DFT results

When a surface Ru atom (bonded to H and 9 Ru, and to C and Si of the adsorbate; 0.1 Å above the adsorbate-free surface's top heavy atom) beside reacted SiMe3(OEt) (split into C4H11OSi (on Ru) and CH3 (on Ru)) on bare Ru(0001) surface (adsorbed at a surface density of 0.99 × 10¹⁴ per cm²) is calculated with RPBE ΔSCF on r2SCAN+rVV10 geometries (remark: its lab check passed, but had no case like this; other products may be lower), the BE(Ru 3d5/2) relative to the Fermi edge with single-line experimental calibration is 279.77 eV and the binding energy offset of the ruthenium 3d5/2 photoemission peak from the substrate's own peak is -0.23 eV.
We ran PBEsol ΔSCF on r2SCAN+rVV10 geometries on a surface Ru atom (bonded to 6 Al and 4 Ru, and to O of the adsorbate; 0.1 Å above the adsorbate-free surface's top heavy atom) beside intact adsorbed H2O2 on bare RuAl (110) substrate (adsorbed at a surface density of 1.00 × 10¹⁴ per cm²) (remark: its lab check passed, but had no case like this; its calibration, in a metal, may not carry over; at best metastable, as a reacted form is lower) and found that its BE(Ru 3d5/2) relative to the Fermi edge with single-line experimental calibration is 278.86 eV.